Calculated properties

We ran HSE06 on tantalum replacing niobium in barium iron niobium oxide (Ba2FeNbO6) (space group Fm-3m) (site fraction 1/4) (remark: not the ground state) and found that its calculated widest gap near the Fermi level is 2.682 eV, its calculated gap between filled and empty levels is 2.682 eV, its net spin moment of the cell is 20 μB and its largest spin moment on one atom is 4.235 μB.
We ran HSE06 on Pb4Hf3TiO12 (space group Pm) and found that its calculated widest gap near the Fermi level is 4.023 eV and its calculated gap between filled and empty levels is 4.023 eV.
We ran HSE06 on scandium replacing strontium in SrCu2B2O6 (space group I4/mcm) (site fraction 1/4) (remark: not the ground state; doubtful: the moment doesn't fit the electron count, so bands are partly filled on this k-mesh) and found that its calculated widest gap near the Fermi level is 2.254 eV, its calculated gap between filled and empty levels is 0.000 eV, its net spin moment of the cell is 4.07 μB and its largest spin moment on one atom is 0.686 μB.
We ran HSE06 on Zr substituting for Bi in CsRb2BiF6 (space group R3) (1 in 4) (remark: doubtful: a missing or small moment may come from starting with too little spin, or none) and found that its calculated widest gap near the Fermi level is 5.851 eV and its calculated gap between filled and empty levels is 0.000 eV.
We ran OFR2 on sodium replacing lithium in LiLaC2N4 (space group P21/m) (site fraction 1/4) and found that its calculated widest gap near the Fermi level is 3.126 eV and its calculated gap between filled and empty levels is 3.126 eV.
When a neutral Br vacancy (next to 2 Ge and 1 Pb) in a sheet of PbGe2Br6 (27-atom cell) is calculated with HSE06, the calculated widest gap near the Fermi level is 1.663 eV and the largest spin moment on one atom is 0.150 μB.
We ran HSE06 on zinc replacing aluminum (site 2 of 2) in gallium aluminum arsenide (Ga2AlAs3) (space group R3) (site fraction 1/4) and found that its calculated widest gap near the Fermi level is 1.350 eV and its calculated gap between filled and empty levels is 0.000 eV.
We ran LAK on barium indium tantalum oxide (BaInTaO5) (space group C2/c) and found that its calculated widest gap near the Fermi level is 3.348 eV and its calculated gap between filled and empty levels is 3.348 eV.